First-principles data

Σ5 (310)[001] symmetric tilt coincidence-site-lattice boundary in CsCl-type IrAl with Si occupying the Al site, A = 0.85 nm² per solute; PBEsol (remark: not checked against measurements); segregation energy from a substitutional site in bulk IrAl (negative if bound) (most stable site): -0.75 eV